Simulation summary

Task: estimate the HSE06 result for Cd2PaVO6 (space group R3).
Answer: calculated band gap 2.13 eV